Simulation summary

HISS + transition-state theory with a kT/h prefactor run on dangling bond of N3≡Ga• type near the Al0.25Ga0.75N(0001)/Al2O3 interface, 0.9 Å into the Al0.25Ga0.75N from interface 1, the Ga face, (0001), of Al0.25Ga0.75N against Al2O3, total charge 0, reaction: Ga• + NH3 → Ga-NH2 + H (remark: one path at one site in one model; the released atom ends up bonded, not free; not checked against measurements) finished: log10 of the ZPE-corrected reverse rate constant in s⁻¹ at 125 °C = 7.9, log10 of the ZPE-corrected reverse rate constant in s⁻¹ at 400 °C = 10.2
HSE06 + transition-state theory with a kT/h prefactor run on a regular O atom near the interface of amorphous HfO2 on amorphous In3GaZn2O8, 0.5 Å into the amorphous In3GaZn2O8 from interface 1, total charge +1, reaction: O-H → H on another O, sought towards the channel's middle (remark: one path at one site in one model; not checked against measurements) finished: log10 of the ZPE-corrected reverse rate constant in s⁻¹ at 125 °C = 6.2, log10 of the ZPE-corrected reverse rate constant in s⁻¹ at 400 °C = 9.1
r²SCAN + transition-state theory with a kT/h prefactor run on O-vacancy defect near the interface of an amorphous Al2O3 film on amorphous In3GaZn2O8, 2.6 Å into the amorphous In3GaZn2O8 from interface 1, total charge +1, reaction: H in the O vacancy → the vacancy + H on a nearby anion (remark: one path at one site in one model; an end point may not be fully relaxed; may include a change elsewhere in the stack; more than one step, with one saddle converged; the path dips below its end; the products have a lower arrangement; not checked against measurements) finished: log10 of the ZPE-corrected reverse rate constant in s⁻¹ at 125 °C = 1.0, log10 of the ZPE-corrected reverse rate constant in s⁻¹ at 400 °C = 6.1
HISS + transition-state theory with a kT/h prefactor run on a Si dangling bond (backed by two C and one N) near the interface of nitrided SiO2 on 4H-SiC(11-20), 0.6 Å into the 4H-SiC from interface 1, total charge 0, reaction: Si-F + H2O → Si-OH + HF (remark: one path at one site in one model; an end point may not be fully relaxed; more than one step, with one saddle converged; not checked against measurements) finished: log10 of the ZPE-corrected reverse rate constant in s⁻¹ at 125 °C = 8.3, log10 of the ZPE-corrected reverse rate constant in s⁻¹ at 400 °C = 10.4
r²SCAN + transition-state theory with a kT/h prefactor run on V_O near the amorphous-Al2O3/ZnO(11-20) interface, 2.3 Å into the ZnO from interface 1, total charge +1, reaction: H in the O vacancy → the vacancy + H on a nearby anion (remark: one path at one site in one model; the products have a lower arrangement; not checked against measurements) finished: log10 of the ZPE-corrected reverse rate constant in s⁻¹ at 125 °C = 10.0, log10 of the ZPE-corrected reverse rate constant in s⁻¹ at 400 °C = 11.4
HISS + transition-state theory with a kT/h prefactor run on an As dangling bond (backed by two Ga and one Al) near the interface of Al2O3 on As-terminated GaAs(001), 1.0 Å into the GaAs from interface 2, the lower As-terminated (001) face of GaAs against Al2O3, total charge 0, reaction: As-H → bare As + H in a nearby bond (remark: one path at one site in one model; the bonds that change differ from those named; the products have a lower arrangement; not checked against measurements) finished: log10 of the ZPE-corrected reverse rate constant in s⁻¹ at 125 °C = 5.9, log10 of the ZPE-corrected reverse rate constant in s⁻¹ at 400 °C = 9.0
r²SCAN + transition-state theory with a kT/h prefactor run on vacant O site near the interface of the HfO2/SiO2 stack on the (001) face of Si, 2.6 Å into the amorphous SiO2 from interface 1, the upper (001) face of Si against SiO2, total charge 0, reaction: among the atoms of Si-Si + HF, a step that breaks F-H and forms Hf-O, O-Hf, Si-H and Si-F (remark: one path at one site in one model; a more direct path may be much lower; not checked against measurements) finished: log10 of the ZPE-corrected reverse rate constant in s⁻¹ at 125 °C = -41.9, log10 of the ZPE-corrected reverse rate constant in s⁻¹ at 400 °C = -19.2
HISS + transition-state theory with a kT/h prefactor run on an N vacancy near the interface of Si3N4 on the polar faces of Al0.25Ga0.75N, 3.9 Å into the Al0.25Ga0.75N from interface 1, the metal face, (0001), of Al0.25Ga0.75N against Si3N4, total charge +2, reaction: H in the N vacancy → the vacancy + H on a nearby anion (remark: one path at one site in one model; the products have a lower arrangement; not checked against measurements) finished: log10 of the ZPE-corrected reverse rate constant in s⁻¹ at 125 °C = 2.6, log10 of the ZPE-corrected reverse rate constant in s⁻¹ at 400 °C = 7.1
r²SCAN + transition-state theory with a kT/h prefactor run on Si dangling bond with three Si back-bonds near the SiO2/Si0.75Ge0.25(001) interface, the Si0.75Ge0.25 strained to Si, 0.8 Å into the Si0.75Ge0.25 from interface 2, total charge 0, reaction: Si• + HF → Si-F + H (remark: one path at one site in one model; the released atom ends up bonded, not free; the products have a lower arrangement; not checked against measurements) finished: log10 of the ZPE-corrected reverse rate constant in s⁻¹ at 125 °C = -4.1, log10 of the ZPE-corrected reverse rate constant in s⁻¹ at 400 °C = 3.1
HISS + transition-state theory with a kT/h prefactor run on Si(001) surface covered with Si2N2O, Si dangling bond (backed by three Si, a centre of the Pb family) near the interface, 0.8 Å into the Si from interface 1, total charge 0, reaction: Si-H + HF → Si-F + H2 (remark: one path at one site in one model; an end point may not be fully relaxed; more than one step, with one saddle converged; not checked against measurements) finished: log10 of the ZPE-corrected reverse rate constant in s⁻¹ at 125 °C = -4.8, log10 of the ZPE-corrected reverse rate constant in s⁻¹ at 400 °C = 2.6
LC-ωPBE + transition-state theory with a kT/h prefactor run on threefold-coordinated Si atom bonded to two Si and one O, close to the SiO2/Si(001) interface, 1.2 Å into the Si from interface 1, total charge 0, reaction: Si• + H2S → Si-SH + H (remark: one path at one site in one model; the bonds that change differ from those named; the released atom ends up bonded, not free; not checked against measurements) finished: log10 of the ZPE-corrected reverse rate constant in s⁻¹ at 125 °C = -3.9, log10 of the ZPE-corrected reverse rate constant in s⁻¹ at 400 °C = 3.2
HISS + transition-state theory with a kT/h prefactor run on an O vacancy near the interface of amorphous Al2O3 on amorphous InGa3Zn2O8, 6.7 Å into the amorphous InGa3Zn2O8 from interface 2, total charge +1, reaction: H in the O vacancy → the vacancy + H on a nearby anion (remark: one path at one site in one model; more than one step, with one saddle converged; the products have a lower arrangement; not checked against measurements) finished: log10 of the ZPE-corrected reverse rate constant in s⁻¹ at 125 °C = -8.3, log10 of the ZPE-corrected reverse rate constant in s⁻¹ at 400 °C = 0.6